{"compound": "KCrBr3", "space_group": "Pnma", "method": "r2SCAN fit to orders", "magnon bandwidth from energy mapping [meV]": 89, "paramagnetic Curie temperature θp by total-energy mapping of magnetic orders [K]": 346, "spin stiffness D (fit to magnetic orderings) [meV Å²]": 185}
{"compound": "Fe2Cs3Cl9", "space_group": "No. 164", "method": "r2SCAN+U+rVV10 fit to orders", "magnon bandwidth from energy mapping [meV]": 21, "paramagnetic Curie temperature θp by total-energy mapping of magnetic orders [K]": -278, "magnon velocity vm by energy-mapping analysis [km s⁻¹]": 9.0}
{"compound": "CoRbF4", "space_group": "No. 14", "method": "r2SCAN+U fit to orders", "magnon bandwidth from energy mapping [meV]": 42, "paramagnetic Curie temperature θp by total-energy mapping of magnetic orders [K]": -324, "magnon velocity vm by energy-mapping analysis [km s⁻¹]": 16.9, "MFA antiferromagnetic transition temperature T_N by energy-mapping analysis [K]": 320}
{"compound": "rhombohedral chromium tribromide", "method": "r2SCAN+rVV10 fit to orders", "magnon bandwidth from energy mapping [meV]": 23, "paramagnetic Curie temperature θp by total-energy mapping of magnetic orders [K]": 76, "spin stiffness D (fit to magnetic orderings) [meV Å²]": 34, "lab value": "Curie-Weiss temperature = 47 K (single crystal, magnetic balance)"}
{"compound": "cobalt trifluoride", "space_group": "No. 62", "method": "r2SCAN+U fit to orders", "magnon bandwidth from energy mapping [meV]": 74, "paramagnetic Curie temperature θp by total-energy mapping of magnetic orders [K]": -604, "magnon velocity vm by energy-mapping analysis [km s⁻¹]": 24.4, "MFA antiferromagnetic transition temperature T_N by energy-mapping analysis [K]": 567}
{"compound": "CrRb2BrCl3", "space_group": "No. 41", "method": "r2SCAN+U+rVV10 fit to orders", "magnon bandwidth from energy mapping [meV]": 87, "paramagnetic Curie temperature θp by total-energy mapping of magnetic orders [K]": 335}
{"compound": "tetragonal potassium manganese fluoride", "space_group": "No. 140", "method": "r2SCAN+U fit to orders", "magnon bandwidth from energy mapping [meV]": 12, "paramagnetic Curie temperature θp by total-energy mapping of magnetic orders [K]": -121, "magnon velocity vm by energy-mapping analysis [km s⁻¹]": 4.4, "MFA antiferromagnetic transition temperature T_N by energy-mapping analysis [K]": 113, "lab value": "KMnF3 (Pm-3m): Curie-Weiss temperature = -158 K (single crystal, Curie-Weiss fit above 200 K, magnetic susceptibility)"}
{"compound": "Co2Ni2ZnO5", "space_group": "No. 166", "method": "r2SCAN+U fit to orders", "magnon bandwidth from energy mapping [meV]": 121, "paramagnetic Curie temperature θp by total-energy mapping of magnetic orders [K]": -143, "magnon velocity vm by energy-mapping analysis [km s⁻¹]": 16.0}
{"compound": "4H-SrMnO3", "space_group": "P63/mmc", "method": "r2SCAN+U fit to orders", "magnon bandwidth from energy mapping [meV]": 44, "paramagnetic Curie temperature θp by total-energy mapping of magnetic orders [K]": -301, "magnon velocity vm by energy-mapping analysis [km s⁻¹]": 13.2, "MFA antiferromagnetic transition temperature T_N by energy-mapping analysis [K]": 261}
{"compound": "Rb2MnBr4", "space_group": "I4/mmm", "method": "r2SCAN+U+rVV10 fit to orders", "magnon bandwidth from energy mapping [meV]": 11, "paramagnetic Curie temperature θp by total-energy mapping of magnetic orders [K]": -122, "magnon velocity vm by energy-mapping analysis [km s⁻¹]": 6.3}
{"compound": "Co2FrF7", "space_group": "No. 123", "method": "r2SCAN+U fit to orders", "magnon bandwidth from energy mapping [meV]": 83, "paramagnetic Curie temperature θp by total-energy mapping of magnetic orders [K]": -678, "magnon velocity vm by energy-mapping analysis [km s⁻¹]": 30.8, "MFA antiferromagnetic transition temperature T_N by energy-mapping analysis [K]": 644}
{"compound": "manganese chloride", "space_group": "No. 122", "method": "r2SCAN+U+rVV10 fit to orders", "magnon bandwidth from energy mapping [meV]": 20, "paramagnetic Curie temperature θp by total-energy mapping of magnetic orders [K]": -199, "magnon velocity vm by energy-mapping analysis [km s⁻¹]": 8.6, "lab value": "MnCl2 (R-3m): Curie-Weiss temperature = 3 K"}